[DFT-r2SCAN] CoGaAsO in P4/nmm: density of states at the Fermi energy = 0.32 per eV per atom